Calculated properties

| Formula | Symmetry | Functional | Remark | Effective mass of electrons [m_e] |
|---|---|---|---|---|
| CSe2 (carbon diselenide) | Pbcn | r2SCAN+D3(BJ) | doubtful | 1.11 |
| Sn2GeZnSe4 | Pm | GAM | - | 0.43 |